Calculated properties

formula & case & method & remark & estimated outward kinetic energy of the ejected NH after a recoil of 11.47 eV [eV] & estimated outward kinetic energy of the ejected NH after a recoil of 12.1 eV [eV] \\
\hline
(0001) surface of β-Si$_3$N$_4$ bearing 6.0 F and 6.0 NH per nm² & recoil ejection of NH from the surface, kick 25° from the outward normal at a random open azimuth to the group NH as a whole, which has 2 N-Si bonds to the surface and whose N lies 1.32 Å below the highest atom, 1.50 nm² cell at 0 K & r2SCAN molecular dynamics & not checked against measurements & 1.76 & 1.72 \\